With r²SCAN molecular dynamics, we obtain for the recoil ejection of Cu from the surface of initially clean Cu(111) with 13.7 O atoms added per nm² (kick along the outward normal to the Cu atom, which has 4 Cu-Cu and 2 Cu-O bonds to the surface and lies 0.93 Å below the highest atom, 0.66 nm² cell at 0 K, one trajectory after a recoil of 7.974 eV) a magnetization integrated over the atomic spheres of the Cu at 97.8 fs of 0.13 μB, a magnetization integrated over the atomic spheres of the Cu at 121.79 fs of 0.22 μB, a magnetization integrated over the atomic spheres of the Cu at 148.79 fs of 0.25 μB and a magnetization integrated over the atomic spheres of the Cu at 175.79 fs of 0.39 μB.